First-principles data

gas-phase ion-pair formation e⁻ + GeCl4(py) → GeCl4⁻ + pyridine⁺ + e⁻, py: pyridine by r²SCAN-D4//ωB97X-D3(BJ) (remark: not checked against measurements) → thermochemical threshold at 0 K 6.92 eV
reaction 3 MoO2I2(g) + SiH(CH3)3(g) → Mo(s) + 2 MoOI3(g) + SiO(g) + 3 CO(g) + 5 H2(g) by r²SCAN+rVV10//rev-vdW-DF2 (remark: this method missed its lab check, putting depositions too far uphill) → ΔE_elec of reaction 9.81 eV, Gibbs free energy of reaction at 200 °C and 1 bar partial pressure of each gas 4.30 eV, Gibbs free energy of reaction at 300 °C and 1 bar partial pressure of each gas 3.36 eV, Gibbs free energy of reaction at 400 °C and 1 bar partial pressure of each gas 2.41 eV
interstitial O2 in amorphous Ga-Zn-O (Ga:Zn = 1:2), site bordering a void, geometry at charge 0: spin-triplet O2, both O atoms without metal bonds by HSE06 (relaxed in HSE06) (remark: a learned potential made the glass; not checked against measurements, and a related check on crystals missed; one site in one model) → (2−/0) level's depth below the conduction band minimum 0.77 eV, (−/0) level's depth below the conduction band minimum 0.70 eV, (2−/−) level's depth below the conduction band minimum 0.83 eV
amorphous 2:2:1 indium-gallium-zinc oxide, In atom (neighbours O at 2.02, 2.06, 2.15, 2.22 and 2.53 Å; nearest metal Ga at 2.98 Å; 3.55 Å from the defect) at interstitial H (charge +1; as a hydroxyl; nearest metals Ga at 2.3 Å, Ga at 2.5 Å, Zn at 2.6 Å, In at 2.7 Å and Zn at 3.2 Å) by LAK ΔSCF on r²SCAN geometries (remark: not checked against measurements; a learned potential made the glass; without the cell's charged background, about 0.2 eV higher per unit of positive charge) → ΔBE(In 3d) relative to the In mean in the defect-free film 0.69 eV
Σ3 (11-1)/(-1-15)[1-10] asymmetric tilt grain boundary in L12 Al3Sc by r2SCAN meta-GGA (remark: not checked against measurements) → GB energy 0.876 J m-2, area-normalised excess volume 0.40 Å
clean amorphous InGaZnO4 surface, surface Zn atom (bonded to 2 O, and to Ru of the adsorbate; 0.9 Å below the adsorbate-free surface's top heavy atom) beside intact adsorbed Ru(EtCp)2, coverage = 0.86/nm2 by r²SCAN ΔSCF on r²SCAN+rVV10 geometries (remark: its lab check passed, but had no case like this; one small patch, and a learned potential made the glass; a bond of the surface opens) → Zn 2p3/2 BE shift from the substrate signal 0.44 eV, Zn 2p3/2 XPS shift due to initial-state effects, measured from the substrate's own peak 0.81 eV, screening component of the substrate-referenced zinc 2p3/2 binding-energy shift -0.37 eV
Ni vacancy on Al-terminated D513 Ni2Al3(0001), most stable bulk-truncated termination by RPBE (remark: not checked against measurements; this ideal face wouldn't be stable in equilibrium) → effective formation energy for the stoichiometric composition of the bulk at 300 °C, relative to that bulk 0.44 eV
Cu (111), bare, reaction HfCp(NMe2)3 → Hf(C5H5)(NMe2)2* + NMe2* (HfCp(NMe2)3 = (cyclopentadienyl)tris(dimethylamido)hafnium) at a full inhibitor layer of hexanethiol (bound by HexSH → C6H13S* + ½ H2; 6.1 per nm²), supercell area of 1.48 nm² by optB88-vdW//r²SCAN+rVV10 (remark: not checked against measurements; a surface atom is drawn up, over an unknown barrier; from a constrained structure, not a true saddle; its electronic state is in doubt) → TS energy relative to separated reactants 3.12 eV, activation energy Ea referenced to the adsorbed state 3.78 eV, change in transition-state energy due to the inhibitor (inhibited − uninhibited, most favorable site on each) 3.51 eV
polar orthorhombic (Pca21) Hf0.5Zr0.5O2 with Sn on 12.5% of the cation sites, zero stress, one Hf14Zr14Sn4O64 special quasirandom structure (SQS) by HSE06 hybrid DFT (remark: not checked against measurements) → calculated VBM–CBM gap (counting any defect levels) 5.49 eV
gallium monoarsenide, vacant arsenic site, M_tot = 1 μ_B at q = 0, M_tot = 0 μ_B at q = -1 by r2SCAN meta-GGA (remark: one charge is never the lowest (negative U); this method missed its lab check) → (−/0) level relative to the valence band maximum 0.48 eV, (−/0) level's depth below the conduction band minimum 0.48 eV
Ge (Fd-3m) with As on 0.463% of the Ge sites (2.0×10²⁰ cm⁻³), periodic array of neutral dopants, at the undoped r2SCAN lattice, no spin-orbit coupling, conduction band edge taken at L by LAK on r²SCAN geometries (remark: not checked against measurements) → change in VBM energy due to doping, with the host atom cores as reference -0.019 eV, remaining spectral weight at the top of the valence band 100 %, proportion of the VBM wavefunction residing on As 0.3 %, doping-induced conduction band edge shift (aligned at the host cores) -0.039 eV, Bloch spectral weight of the CB edge 97 %, As-projected weight of the conduction-band edge 1.2 %
EtSH adsorbed on fluorinated β-Ga2O3(010), with 2.9 terminal F and 8.7 bridging F per nm², coverage 0.73 per nm², intact by rev-vdW-DF2//r²SCAN+rVV10 (remark: not checked against measurements; the surface is metastable, as it has a lower form; a bond of the surface opens) → E_slab+ads − E_slab − E_ads,free -1.53 eV
gaseous MoH(CH2CHCH2)(CO)2 by ωB97X-D3(BJ) → permanent dipole moment 4.29 D
Cu in place of one Si atom 4.5 Å below the Si-terminated hexagonal MoSi2(10-11) surface by RPBE on rescaled rev-vdW-DF2 geometries (remark: the same calculation in rev-vdW-DF2 missed its lab check on pure metals) → substitutional formation energy E_form (Cu supplied by solid copper, Si removed to solid silicon) 1.13 eV
gas-phase dissociative ionization e⁻ + MgCpH → MgH⁺ + Cp + 2 e⁻ by ωB97M-V//ωB97X-D3(BJ) (remark: not checked against measurements) → thermochemical threshold at 0 K 10.56 eV
two-atom system of uncharged Be and Ge in free space, putative electronic ground state by scalar-relativistic r²SCAN → HOMO energy at 0.1 Å -8.89 eV, HOMO energy at 0.125 Å -8.71 eV, HOMO energy at 0.15 Å -8.48 eV, HOMO energy at 0.2 Å -8.18 eV, HOMO energy at 0.25 Å -8.11 eV, HOMO energy at 0.3 Å -8.10 eV
orthorhombic Y3Ge5, at the r2SCAN equilibrium geometry, lattice constants ordered a < c < b by PBEsol + Boltzmann transport with a constant mean free path (remark: the same calculation in r2SCAN missed its lab check; so anisotropic that a polycrystal's value can lie far from the mean) → apparent charge-carrier density from the modulus of the mean Hall constant at 295 K 1.26 ×10²² cm⁻³, μH(295 K) per nm of mean free path 1.76 cm² V⁻¹ s⁻¹
BaPdSi (P213), structure optimized with r2SCAN by LAK → average Fermi velocity 4.76 ×10⁵ m/s
the gas-phase dissociation TaCl4(OiPr)⁺ → TaCl4 + OiPr⁺ (rearranged) by ωB97M-V//ωB97X-D3(BJ) (remark: not checked against measurements) → reaction energy for dissociation at 0 K 0.04 eV
solid Zr(C12H26N2O2)(OiPr)2 (C12H26N2O2 has SMILES CN(CCN(C)CC(C)(C)[O-])CC(C)(C)[O-]), molecular crystal, space group P-1, 2 formula units per primitive cell, hypothetical packing copied from the Ti analogue by rev-vdW-DF2 → density ρ 1.278 g/cc
MgCl2(10-14), reaction Mg* + 2 Cl* + THF(g) → Mg vacancy + MgCl2(THF)(g) at a top Mg atom (originally bonded to 5 Cl), 1.56 nm² cell by rev-vdW-DF2//r²SCAN+rVV10 (remark: not checked against measurements) → overall ΔE per removed atom 1.84 eV
one Sr atom on free-standing pristine monolayer 1H-WS2 by RPBE on r²SCAN+rVV10 geometries (remark: the same calculation in r2SCAN+rVV10 missed its lab check) → binding energy at the most stable site, relative to the free atom (positive = bound) 0.23 eV, energy at the penetration transition state, referenced to the free atom 7.23 eV
orthorhombic CuS (Cmcm), r2SCAN structure, axes a < b < c by HSE06 + Boltzmann transport with a constant relaxation time (remark: the same calculation in r2SCAN missed its lab check on Hall coefficients for a constant mean free path; so anisotropic that a polycrystal's value can lie far from the mean) → normal Hall coefficient at 295 K (low field along a, negative for n-type conduction) 3.62 ×10⁻¹⁰ m³/C, ordinary RH at 295 K (H ∥ b, low-field limit, negative if electron-like) 4.27 ×10⁻¹⁰ m³/C, ordinary Hall coefficient R0 in the low-field limit (T = 295 K, H ∥ c, negative for electrons) 6.67 ×10⁻¹⁰ m³/C, directional mean of the ordinary Hall coefficient for ωcτ ≪ 1 at 295 K (RH < 0 for electrons) 4.85 ×10⁻¹⁰ m³/C
reaction Co(Me-amd)2(g) → Co(s) + 2 CH3NC(CH3)NCH2(g) + H2(g), Me-amd: N,N'-dimethylacetamidinate by ωB97M-V with measured sublimation enthalpies (remark: this method missed its lab check) → heat of reaction at 298 K (ΔH) 1.49 eV
hexagonal wurtzite Al0.75Sc0.25N having Ca on 18.8% of its cation sites and compensating vacancies on 6.25% of its N sites, zero stress, one Al27Sc12Ca9N45 special quasirandom structure (SQS) by r2SCAN meta-GGA (remark: not checked against measurements) → lattice parameter a 3.495 Å, cell length c 4.587 Å
gaseous ZnCl(NSi2H6), name: chloro(disilylamido)zinc by ωB97M-V//ωB97X-D3(BJ) → contribution of nitrogen 2p atomic orbitals to the molecular orbital that loses an electron on vertical ionization 69 %, contribution of hydrogen 1s atomic orbitals to the molecular orbital that loses an electron on vertical ionization 26 %, rms radius of the hole orbital for vertical ionization 1.8 Å
gaseous Rh(CO)⁻, singlet, anion of: carbonylrhodium by ωB97X-D3(BJ) → harmonic vibrational frequency of mode 1 of 4 (ascending order) 381 1/cm, harmonic vibrational frequency of mode 2 of 4 (ascending order) 382 1/cm, harmonic vibrational frequency of mode 3 of 4 (ascending order) 622 1/cm, harmonic vibrational frequency of mode 4 of 4 (ascending order) 1907 1/cm
threefold-coordinated Si atom with one dangling bond and three N neighbours, near the interface between Si3N4 and the polar faces of GaN, 5.1 Å into the amorphous Si3N4 from interface 2, the N face, (000-1), of GaN against Si3N4, total charge 0, reaction: among the atoms of Si-H + NH3, a step that breaks Si-H, Si-H and N-H and forms Si-H, Si-H and H-N by RPBE (remark: one path at one site in one model; not checked against measurements) → E(initial) w.r.t. isolated passivated site (q = 0) + gas-phase NH3 1.37 eV, product-state energy referenced to the isolated neutral passivated defect and gaseous NH3 1.37 eV
elementary step cyclo[C(CH2CH3)CH2CH2CH2CH2]* → cyclo[C(CH2CH3)CH2CH2CH2CH]* + H* on the Rh(111) surface by optB88-vdW//rev-vdW-DF2 (remark: not checked against measurements) → reaction energy for separately adsorbed reactants and products -0.42 eV
two-atom system of uncharged Ga and As in free space, lowest potential curve found, separated-atom asymptote set to zero by scalar-relativistic LDA (remark: not checked against measurements) → E_int at R = 2 Å -2.032 eV, E_int at R = 2.2 Å -2.639 eV
reaction Al(hfac)(CH3)* → Al(CH3)* + hfac* on Ru(0001), hfac: hexafluoroacetylacetonate by harmonic transition-state theory on optB88-vdW//rev-vdW-DF2 (remark: the same calculation in rev-vdW-DF2 missed its lab check on barriers) → log₁₀ of the forward rate constant kf (s⁻¹) at 200 °C 0.4, log₁₀ of the forward rate constant kf (s⁻¹) at 300 °C 2.7, log₁₀ of the forward rate constant kf (s⁻¹) at 400 °C 4.3, log10(k_rev/s⁻¹) at 300 °C, per site at unit coverages 11.2
Ti(N(CH3)2)4 adsorbed on Si-terminated C54-TiSi2(111) precovered with 8.8 Cl per nm², A = 1.82 nm² by optB88-vdW//rev-vdW-DF2 (remark: the same calculation in rev-vdW-DF2 missed its lab check on clean surfaces; the surface itself rearranges; an adsorbed state may be short-lived; only a state on top of the layer, and a chemisorbed one may have been missed; may include a further rebuilding of the surface) → chemisorption or physisorption energy (negative if bound) -1.09 eV